PBEsol predicts that Ni₄Y₃Zn₂ [Amm2] (compare: mixture) has a band gap in PBEsol of 0.00 eV.